Calculated properties

DFT-PBE predicts that perovskite calcium ferrate(IV) (#62) has a density of 4.48 g/cm³, a decomposition energy (negative if stable) of 4 meV atom⁻¹, an E_coh of 5.24 eV per atom and an electronic DOS g(EF) of 0.27 per eV per atom. DFT-r2SCAN gives TiV3C4 (I4/mmm) a density of 5.62 g/cm³, a decomposition energy (negative if stable) of 62 meV atom⁻¹, an E_coh of 6.78 eV per atom and an electronic DOS g(EF) of 0.50 per eV per atom. r2SCAN+U gives ordered W0.5Mo0.5F3 (#123) a density of 4.67 g/cm³ and a decomposition energy (negative if stable) of 13 meV atom⁻¹. DFT-r2SCAN predicts that Ta2W (#139) has a density of 17.53 g/cm³, an E_coh of 8.04 eV per atom and an electronic DOS g(EF) of 0.89 per eV per atom. DFT-r2SCAN gives MgPtAs (F-43m) a density of 8.78 g/cm³, an E_coh of 4.09 eV per atom and an electronic DOS g(EF) of 0.42 per eV per atom. DFT-PBE gives RbMnCrF6 (#74) a density of 3.44 g/cm³, a decomposition energy (negative if stable) of -18 meV atom⁻¹ and an E_coh of 4.38 eV per atom. As measured, RbMnCrF6 (cubic, Fd-3m) has a density of 3.768 g/cm³ (X-ray density). r2SCAN+U gives La2NiFeO6 (C2/m) a density of 6.88 g/cm³, a decomposition energy (negative if stable) of 11 meV atom⁻¹ and an electronic DOS g(EF) of 0.12 per eV per atom. DFT-r2SCAN gives NaBiTi2O6 (R3) a density of 5.99 g/cm³, a decomposition energy (negative if stable) of 12 meV atom⁻¹ and an E_coh of 5.62 eV per atom. Experimentally, Na0.5Bi0.5TiO3 (alloy, rhombohedral perovskite, R3c) has a density of 6.01 g/cm³ (ceramic, X-ray density, powder XRD Rietveld). r2SCAN+D4 predicts that Ac3Te2I5 (P21/m) has a density of 6.10 g/cm³ and a decomposition energy (negative if stable) of 51 meV atom⁻¹. DFT-PBE predicts that La3Pt7Al2 (#166) has a density of 13.07 g/cm³, a decomposition energy (negative if stable) of 13 meV atom⁻¹, an E_coh of 5.95 eV per atom and an electronic DOS g(EF) of 0.49 per eV per atom. DFT-r2SCAN gives GdWP (P-62m) a density of 11.25 g/cm³, a decomposition energy (negative if stable) of 680 meV atom⁻¹, an E_coh of 5.64 eV per atom and an electronic DOS g(EF) of 0.57 per eV per atom. DFT-r2SCAN gives Ti3NbHg2C2 (#156) a density of 9.17 g/cm³, an E_coh of 5.20 eV per atom and an electronic DOS g(EF) of 0.61 per eV per atom. r2SCAN+U predicts that BaMnSi2O6 (#43) has a density of 3.53 g/cm³ and a decomposition energy (negative if stable) of 164 meV atom⁻¹. DFT-r2SCAN predicts that lanthanum oxyfluoride (#131) has a density of 6.08 g/cm³, a decomposition energy (negative if stable) of 61 meV atom⁻¹ and an E_coh of 6.65 eV per atom. In the lab, LaOF (CaF2 type, Fm-3m) shows a density of 6 g/cm³ (X-ray density from lattice constants, X-ray diffraction). r2SCAN+rVV10 predicts that cesium telluride (#225) has a density of 3.76 g/cm³ and an E_coh of 2.59 eV per atom. In the lab, Cs2Te (Pnma) shows a density of 4.3 g/cm³ (pycnometric). DFT-r2SCAN gives half-Heusler YbAuBi a density of 11.84 g/cm³, a decomposition energy (negative if stable) of -83 meV atom⁻¹, an E_coh of 3.38 eV per atom and an electronic DOS g(EF) of 0.21 per eV per atom. DFT-PBE gives BaReN3 (#57) a density of 6.83 g/cm³, a decomposition energy (negative if stable) of -128 meV atom⁻¹ and an E_coh of 5.64 eV per atom. r2SCAN+U predicts that HgNiO2 (R-3m) has a density of 9.34 g/cm³ and a decomposition energy (negative if stable) of 12 meV atom⁻¹. DFT-PBE gives Sc3Ru3PS2 (P-62m) a density of 6.61 g/cm³, a decomposition energy (negative if stable) of 155 meV atom⁻¹, an E_coh of 5.78 eV per atom and an electronic DOS g(EF) of 0.73 per eV per atom. r2SCAN+D4 gives Y2H5Cl (P3m1) a density of 3.83 g/cm³. DFT-HSE06 gives MgZnSb (#164) a density of 4.38 g/cm³ and a decomposition energy (negative if stable) of 109 meV atom⁻¹. r2SCAN+rVV10 predicts that CsPaS3 (#62) has a density of 4.91 g/cm³, a decomposition energy (negative if stable) of 58 meV atom⁻¹ and an E_coh of 5.16 eV per atom. r2SCAN+rVV10 predicts that BaAg2GaS4 (I-42m) has a density of 5.08 g/cm³, a decomposition energy (negative if stable) of 6 meV atom⁻¹, an E_coh of 3.97 eV per atom and an electronic DOS g(EF) of 0.44 per eV per atom. DFT-r2SCAN gives Mg2Cd3Pb4 (Cmme) a density of 8.68 g/cm³, an E_coh of 2.01 eV per atom and an electronic DOS g(EF) of 0.39 per eV per atom. DFT-r2SCAN gives silver tetrafluoroaurate (#127) a density of 7.14 g/cm³, a decomposition energy (negative if stable) of 12 meV atom⁻¹ and an E_coh of 2.91 eV per atom. DFT-r2SCAN predicts that Sc2Ir5BeB2 (#127) has a density of 14.16 g/cm³, a decomposition energy (negative if stable) of -51 meV atom⁻¹, an E_coh of 6.87 eV per atom and an electronic DOS g(EF) of 0.30 per eV per atom. r2SCAN+rVV10 gives barium ditelluride (#140) a density of 5.63 g/cm³ and an E_coh of 3.84 eV per atom. DFT-r2SCAN predicts that Rb3CuF5 (#127) has a density of 4.18 g/cm³, a decomposition energy (negative if stable) of 7 meV atom⁻¹ and an E_coh of 3.78 eV per atom. DFT-PBE predicts that cadmium telluromolybdate (#113) has a density of 5.30 g/cm³, a decomposition energy (negative if stable) of -19 meV atom⁻¹ and an E_coh of 4.64 eV per atom. Experiment gives it a density of 5.59 g/cm³ (tetragonal, directly measured density). r2SCAN+U gives NiCoO(PO4) (#15) a density of 4.50 g/cm³. DFT-r2SCAN gives RaMnSbAs (#129) a density of 6.73 g/cm³, a decomposition energy (negative if stable) of 32 meV atom⁻¹, an E_coh of 3.39 eV per atom and an electronic DOS g(EF) of 0.08 per eV per atom. DFT-r2SCAN predicts that Sc3Ni2Al4 (P-6) has a density of 4.01 g/cm³, an E_coh of 4.60 eV per atom and an electronic DOS g(EF) of 0.30 per eV per atom.